Calculated properties

We ran HISS on a Hg-on-Ga substitution (9-fold site) in hexagonal YPd6Ga4 intermetallic in P-6m2 (1/12 substitution) and found that its D(E) averaged from about 0.4 eV below to about 0.4 eV above E_F is 0.318 states/eV per atom.
When a neutral S-on-Se antisite defect (site 3 of 4) in triclinic Ge2SSe2Sn in P1 (36-atom simulation cell) is calculated with HSE06 (remark: doubtful: the k-points may have missed a band edge, or a crossing of bands), the calculated widest gap in the density of states around E_F is 0.215 eV and the calculated HOMO-LUMO energy gap ΔE_HL is 0.215 eV.
When orthorhombic Al2As4In3P in Imm2 is calculated with SevenNet-0 (machine-learned potential), the lowest optical-branch frequency at the BZ center (negative for an imaginary mode) is 41.13 cm-1.
When a neutral Cl vacancy in a sheet of Cu2MoCl6 (36-atom cell) is calculated with r2SCAN+D3(BJ), the calculated widest gap in the density of states around E_F is 1.174 eV and the calculated HOMO-LUMO energy gap ΔE_HL is 0.028 eV.
When tetragonal SrMg6In2 intermetallic in P4/mmm is calculated with MS-B86bl, the volume per atom is 27 Å³ per atom.
When monoclinic As2OSSe in C2/m is calculated with PBEsol+D3(BJ) (remark: doubtful: it includes the strain energy of another functional's geometry), the enthalpy of mixing ΔH_mix from the C2/m end members As2OS2 and As2OSe2 is -0.068 meV atom⁻¹.
We ran r2SCAN on a Pb-on-La substitution in rhombohedral lanthanum chromium oxide (LaCrO3) in R-3c (1/8 substitution) and found that its substitution energy is 7.2 eV.
When the (110) surface of HfTa3Si2 in Fmm2 (8.8 Å film) is calculated with HSE06 (remark: doubtful: it includes the strain energy of another functional's geometry), the surface energy σ is 2.6 J m-2.